Simulation summary

compound, space group, case, method, remark, result, lab value
Ni₂PdPtSi₄, "Pm, monoclinic", "(010) biaxial strain, ε = -1%", PW91, -, "mean density of states in a window of roughly ±0.2 eV centred on EF 0.338 states/eV per atom; energy relative to the unstrained structure 1.573 meV per atom; average in-plane normal stress (+ tensile, − compressive) -1.649 GPa", -
Br₂ClCsPb, "P4/mmm, tetragonal", -, SevenNet-l3i5 (machine-learned potential), -, Voigt–Reuss–Hill shear modulus 7.87 GPa; Young's modulus (Voigt–Reuss–Hill average) 20.71 GPa; elastic stiffness coefficient c11 42.47 GPa; elastic stiffness coefficient c12 6.92 GPa; elastic stiffness coefficient c13 6.55 GPa; elastic stiffness coefficient c33 43.22 GPa, -
Ga₄Ho₃Mn₄, "I-43m, cubic", -, PBE, -, average volume per atom 19 Å^3/atom, -
Ag₂Se₄SiZn, "I-4, tetragonal", +2% strain applied along the [100] axis, PBEsol, doubtful, hole conductivity effective mass (directional harmonic mean) 0.837 m0, -
ordered HgS₀.₅Se₀.₅, "R-3m, rhombohedral", -, PBE, -, average volume per atom 23 Å^3/atom, -
CoCuSn₂Ta₂, "P3m1, trigonal", -, PET-OMat-S (machine-learned potential), without LO-TO splitting, highest-frequency Γ mode without LO–TO splitting 223 cm-1, -
Ni3Cu5, P2/m, +0.75% biaxial strain in the (010) plane, revPBE, -, average volume per atom 12 Å^3/atom, -
LiAg7, Fm-3m, -, LDA, -, E_f -0.1 eV per atom, -
GaO₆SbSr₂, "P4/mbm, tetragonal", -, PBEsol, -, average volume per atom 12 Å^3/atom, -
CrO₂Pt, "R-3m, rhombohedral", lattice parameters set to PtCoO₂ values, r2SCAN+rVV10, -, spin polarization near the Fermi level -10.67 %; max. atomic spin moment ms 2.808 μB, -
AlN, P-6m2, -, LDA, doubtful: the gap is so narrow that the bands may be crossed or inverted, calculated band gap 0.0 eV, AlN (P63mc): band gap 6.28 eV
Al₃As₂Sb, "P3m1, trigonal", -, PW91, -, hole conductivity effective mass (directional harmonic mean) 0.234 m0, -
ordered Sn₀.₅Si₀.₅O₂, "P-3m1, trigonal", -, rigid-ion Morse (force field), -, K0 92 GPa, -
AlLa₆Sn, "P4/mmm, tetragonal", -, PBE, without LO-TO splitting, highest-frequency Γ mode without LO–TO splitting 168 cm-1, -
rock-salt niobium monocarbide, -, -, revPBE, without LO-TO splitting, highest-frequency Γ mode without LO–TO splitting 513 cm-1, "zone-centre TO phonon 17 THz (zone-centre optical mode, TO and LO not distinguished)"
cobalt aluminide, "P2₁3, cubic", "+2.4% shear, axes [110] and [001]", PBEsol, -, mean density of states in a window of roughly ±0.2 eV centred on EF 0.776 states/eV per atom; energy relative to the unstrained structure 1.837 meV per atom; shear component of the stress tensor 2.046 GPa, -
LaRu₆Si₄Y, "Pmmm, orthorhombic", "(010) biaxial strain, ε = -2%", PET-OMat-S (machine-learned potential), -, "energy relative to the unstrained structure 11.65 meV per atom; average in-plane normal stress (+ tensile, − compressive) -5.945 GPa", -
silver sulphate, "Fddd, orthorhombic", lattice parameters set to Na₂SO₄ values, PBEsol, doubtful, hole conductivity effective mass (directional harmonic mean) 2.052 m0, -
In₂LiRh, "Fm-3m, cubic", -, PBEsol, -, average volume per atom 17 Å^3/atom, -
GeSnO4, Cmmm, -, PBEsol, doubtful, direction-averaged optical dielectric constant 4.664; directionally averaged long-wavelength refractive index 2.160, -
thortveitite-type indium disilicate, -, -, PBEsol, -, average distance from the In site to its 6 nearest neighbors 2.173 Å, -
Sc2GeSiO7, Cm, -0.8% biaxial strain in the (001) plane, rigid-ion Morse (force field), -, average volume per atom 12 Å^3/atom, -
CuNb₃, "Pm-3m, cubic", -, PBEsol, -, E_f 0.1 eV per atom, -
As₂FeLi₂O₇, "P-1, triclinic", -, PBE+U, -, max. atomic spin moment ms 3.750 μB, -